Calculated properties

| formula | symmetry | theory | bulk modulus [GPa] |
|---|---|---|---|
| Mo5NbN3 | P3m1 | PBEsol | 315 |